DFT results

1. PdF2-type magnesium fluoride (001), d_slab = 7.4 Å: GGA-PBEsol electron affinity 2.64 eV
2. ordered Ga0.6Al0.4P (010) (Cm), d_slab = 5.7 Å: DFT-LDA electron affinity 5.36 eV
3. ordered Ge0.25Si0.75 (11-20) (R3m), 5.8 Å film with H-terminated surfaces: r²SCAN electron affinity 3.20 eV
4. ordered Sn0.5Si0.5C (11-20) (P3m1), d_slab = 5.0 Å: GGA-PBEsol electron affinity 4.70 eV
5. TaC (F-43m), (110) surface, 6.8 Å film: r²SCAN electron affinity 4.05 eV
6. Al4GeO8 (001) (C2/m), d_slab = 7.6 Å: GGA-PBEsol electron affinity 4.79 eV
7. Ge4H, sheet, with F for the outermost H: GGA-PBEsol electron affinity 6.88 eV
8. ZnGePAs (R3m), (11-20) surface, 7.8 Å film: GGA-PBEsol electron affinity 4.72 eV
9. ordered Ga0.6Al0.4Sb (100) (Imm2), d_slab = 8.7 Å: r²SCAN electron affinity 3.95 eV
10. BiSbTe3 (C2/m), sheet, 1-layer-thick film: PBEsol+D3 electron affinity 4.10 eV
11. Sb2SeTe2 (R3m), sheet, 3 layers: PBE+D3 (remark: doubtful) electron affinity 4.04 eV
12. 3R-WS2 (R3m), sheet, 1 layer: r2SCAN+rVV10 electron affinity 3.82 eV
13. Li2ZrMoO6 (11-20) (R-3), d_slab = 7.6 Å: HSE06@PBE electron affinity 4.04 eV
14. SiP, As substituting for P (site 3 of 3) in a sheet, 1 in 18: GGA-PBE (remark: doubtful) electron affinity 3.90 eV
15. K2NaAlAs2 (010) (Ibam), d_slab = 22.7 Å: r²SCAN electron affinity 0.85 eV
16. InAl2As3 (100) (I-4m2), d_slab = 6.2 Å: HSE06@PBE electron affinity 4.70 eV